We ran r²SCAN+rVV10 on a surface Ta atom (bonded to H and 10 Ta, and to As of the adsorbate; 0.1 Å above the adsorbate-free surface's top heavy atom; one of 2 alike) beside reacted AsH3 (split into As (on Ta) and 3 × H (on Ta)) on bare Ta(110) (coverage 0.81 per nm²) (remark: other products may be lower) and found that its length of the Ta–H bond is 2.01 Å, its shortest Ta–Ta bond is 2.78 Å, its largest bonded Ta–Ta distance is 3.54 Å and its Ta–As(ads) bond length is 2.53 Å.